Computed values

r²SCAN+rVV10 run on La4N2Se3 [#12] finished: electron mass (along b) = 0.37 m_e, electron mass (at 14° from the normal to the bc plane) = 0.96 m_e, electron mass (at 14° from c) = 3.1 m_e
r²SCAN run on Ca6Zn2Ga [Immm] finished: nearest neighbours (Zn–Zn) = 2.51 Å, nearest neighbours (Ca–Zn) = 3.04 Å, nearest neighbours (Ca–Ga) = 3.25 Å
r²SCAN shifted to the HSE06 gap run on BaGePoO6 [#188] finished: refractive index at 589 nm (across c) = 2.06, refractive index at 589 nm (along c) = 1.93
r²SCAN+rVV10 run on Cs7O2Br3 [#139] finished: hole mass (in the ab plane) = 0.84 m_e
r²SCAN run on Zr3TiN [C2/m] finished: formation energy = -0.78 eV/atom
r²SCAN run on Ga2Pd3Ca [#191] finished: states at the Fermi level = 0.21 per eV per atom
r²SCAN run on Cu3ZrSc [#12] finished: mean Bader basin volume (Sc) = 11.4 Å³, mean Bader basin volume (Zr) = 15.6 Å³, mean Bader basin volume (Cu) = 17.9 Å³
r²SCAN+rVV10 run on Ca3SrBa2Te6 [#12] finished: formation energy = -1.98 eV/atom
r²SCAN+rVV10 run on InPS4 [#14] finished: hole density of states mass = 3.3 m_e, effective density of valence states at 300 K = 1.5e+20 per cm³, distance to the next valence band = 0.08 eV
r²SCAN run on SrMnGe [P4/nmm] finished: electron density of states mass = 0.54 m_e, effective density of conduction states at 300 K = 1e+19 per cm³, distance to the next conduction band of its spin = 0.00 eV, hole mass = 0.36 m_e, hole density of states mass = 1.3 m_e, effective density of valence states at 300 K = 3.7e+19 per cm³
r²SCAN+rVV10 run on LuKFr2Cl6 [#225] finished: nearest neighbours (Lu–Cl) = 2.56 Å, nearest neighbours (K–Cl) = 2.94 Å, nearest neighbours (Fr–Cl) = 3.90 Å
r²SCAN run on Cu2Pd5Si [#55] finished: field gradient Vzz (Cu) = 0.99 ×10²¹ V/m², field gradient's asymmetry (Cu) = 0.08, quadrupole coupling size (Cu) = 5.26 MHz, highest NQR line (Cu) = 2.63 MHz, field gradient Vzz (Si) = 2.23 ×10²¹ V/m², field gradient's asymmetry (Si) = 0.79